compound; space group; case; theory; remark; result
F/NH-terminated β-Si3N4(0001) (6.0 F/nm², 6.0 NH/nm²); -; "etch step (*N)SiF3 + HF(g) + HF(g) → *NH + HF(g) + SiF4(g) (HF breaking the last Si-N back bond, with a second HF as the proton's relay; once the site has reacted with 2 HF), 1.50 nm² supercell"; HSE06-D3(BJ)//r²SCAN+rVV10 with a CCSD(T) cluster correction; r2SCAN+rVV10 missed its lab check on barriers; "activation barrier (from the adsorbed state) 1.54 eV; transition-state energy (relative to the separated reactants) 0.82 eV; reverse barrier (from the adsorbed products) 2.18 eV"
ordered Hf0.5Zr0.5O2; #7; N_O-Ti_Hf pair, polar orthorhombic phase, Hf and Zr in alternate (001) planes, charge 0, spin 1/2, on the O site with 2 Hf and 1 Zr at a mean 2.11 Å, about C1 symmetry, nucleus: Ti with 1 N at 1.94 Å and 6 O at 2.02 to 2.32 Å, part of the defect, 1.94 Å from the atom with the most spin; r²SCAN on HSE06 geometries; "not checked against measurements; this charge is never the stable one"; quadrupole coupling eQVzz/h of ⁴⁷Ti 32.4 MHz